Simulation summary

WC predicts that TaMoB4 (P-6m2) has a DOS near E_F (about ±0.4 eV) of 0.251 states/eV per atom.
DFT (PBEsol) gives HfNbO4 (P2_1) a DOS near E_F (about ±0.4 eV) of 0.464 states/eV per atom.